An N atom (bonded to 2 C and Zr, and to Ge of the surface; one of 2 alike) of intact adsorbed Zr(NMe2)4 on clean Ge(100)-p(2×2) surface with asymmetric dimers (adsorption density 0.78 nm⁻²) was studied in r²SCAN ΔSCF on r²SCAN+rVV10 geometries (remark: its lab check passed, but had no case like this), where its N 1s BE (vs. E_vac of the adsorbate-free surface, one-point calibration to experiment) equals 403.71 eV.
Within r²SCAN ΔSCF on r²SCAN+rVV10 geometries, a surface N atom (bonded to 2 H and 3 Ti; donating an H bond to Cl; 0.2 Å above the adsorbate-free surface's top heavy atom) beside reacted HCl (split into Cl (with no bond to the surface) and H (on N)) on TiN(111), with a full layer of NH in the places of the next N (coverage 1.08 per nm²) (remark: its lab check passed, but had no case like this; an idealized termination; other products may be lower) is found to have an EB(N 1s) (EF = 0, calibrated to one experimental line) of 397.71 eV, a N 1s binding energy shift relative to the substrate peak of 0.49 eV, a ΔBE_initial(N 1s) vs. substrate peak of -0.54 eV and a final-state contribution to the N 1s core-level shift relative to the substrate peak of 1.03 eV.
Within PBEsol ΔSCF on r²SCAN+rVV10 geometries, an N atom (in C2H5N; bonded to 2 C, and to Cu of the surface) of the adsorbed product of the step NMe2* → MeN=CH2* + H* (earlier: NMe2 is adsorbed alone) on bare Cu(111) (coverage 1.14 per nm²) (remark: its lab check passed, but had no case like this; the product may have lower forms) is found to have an EB(N 1s) (EF = 0, calibrated to one experimental line) of 399.16 eV.
Within HSE06 ΔSCF on r²SCAN+rVV10 geometries, an N atom (bonded to 2 C and Hf, and to Si of the surface) of intact adsorbed HfCp(NMe2)3 on F/a-SiO2 at 4.1 F atoms nm⁻² (adsorption density 0.69 nm⁻²) (remark: its lab check passed, but had no case like this; one small patch, and a learned potential made the glass; the surface is metastable, as it has a lower form) is found to have a N 1s BE (vs. E_vac of the adsorbate-free surface, one-point calibration to experiment) of 405.08 eV.
Within HSE06 ΔSCF on r²SCAN+rVV10 geometries, a surface N atom (bonded to 3 Si; 2.0 Å below the adsorbate-free surface's top heavy atom; N-Si 1.76 to 1.77 Å) beside intact adsorbed O3 on bare β-Si3N4(10-10) (coverage 0.76 per nm²) (remark: its lab check passed, but had no case like this; a bond of the surface opens) is found to have a N 1s BE (vs. E_vac of the adsorbate-free surface, one-point calibration to experiment) of 403.66 eV and a N 1s binding energy shift relative to the substrate peak of 0.07 eV.
An N atom (bonded to O and N) of intact adsorbed N2O on clean Al(111) (adsorption density 0.91 nm⁻²) was studied in r²SCAN ΔSCF on r²SCAN+rVV10 geometries (remark: its lab check passed, but had no case like this; at best metastable, as a reacted form is lower), where its EB(N 1s) (EF = 0, calibrated to one experimental line) equals 398.71 eV.
Within PBEsol ΔSCF on r²SCAN+rVV10 geometries, an N atom (in C4H13N2Si; bonded to 2 C and Si) of the adsorbed product of the step SiH(NMe2)3 → SiH(NMe2)2* + NMe2* on bare wurtzite ZnO(10-10) (coverage 0.75 per nm²) (remark: its lab check passed, but had no case like this; the product may have lower forms) is found to have a N 1s BE (vs. E_vac of the adsorbate-free surface, one-point calibration to experiment) of 404.59 eV.
An N atom (bonded to 2 C and Si, and to Al of the surface; N-C 1.50 Å, N-Si 1.82 Å, N-surface Al 2.10 Å) of intact adsorbed SiMe2(NMe2)2 on F/a-Al2O3 at 7.2 F atoms nm⁻² (adsorption density 0.90 nm⁻²) was studied in PBEsol ΔSCF on r²SCAN+rVV10 geometries (remark: its lab check passed, but had no case like this; one small patch, and a learned potential made the glass; the surface is metastable, as it has a lower form), where its N 1s BE (vs. E_vac of the adsorbate-free surface, one-point calibration to experiment) equals 406.66 eV.